Calculated properties

We ran DD-RSH-CAM on tetragonal calcium tungstate and found that its computed maximum bandgap in the neighbourhood of the Fermi energy is 7.031 eV and its computed energy gap between occupied and unoccupied states is 7.031 eV.
When a neutral Cd vacancy (site 2 of 3) in Cd2HgTe3 (P-4m2) (24-atom cell) is calculated with BLYP (remark: doubtful), the computed maximum bandgap in the neighbourhood of the Fermi energy is 0.261 eV.
We ran PBEsol on a Re-on-Mg substitution in magnesium metasilicate post-perovskite (25% Re) (remark: doubtful) and found that its computed maximum bandgap in the neighbourhood of the Fermi energy is 1.905 eV. In the lab, undoped MgSiO3 (enstatite, Pbca) shows a band gap of 8.8 eV (300 K, normal-incidence specular reflectance).
When MgHgZn2Se4 (I-42m) is calculated with DD-r²SCANH, the computed maximum bandgap in the neighbourhood of the Fermi energy is 2.308 eV and the computed energy gap between occupied and unoccupied states is 2.308 eV.